Computed values

Calculations on the etch step *Sr + *OH + HF(g) → *Sr-F + H2O(g) (HF turning OH into H2O, with its F going to Sr; once the site has reacted with 1 HF) on pristine tetragonal SrTiO3(001) with SrO termination (surface unit cell of 1.21 nm²) with rev-vdW-DF2//r2SCAN+rVV10 (remark: not checked against measurements; a higher saddle may lie on the way; a lower path may exist; the saddle covers only a later part of the step; the saddle covers only part of the step) yield a reverse barrier from the adsorbed products of 0.34 eV. With r2SCAN+rVV10, we obtain for the etch reaction HfF4(s) + 2 H(Me2amd)(g) → HfF2(Me2amd)2(g) + 2 HF(g) (Me2amd = N,N'-dimethylacetamidinate) of HfF4(s) [C2/c] a ΔE_overall per atom removed of 3.37 eV.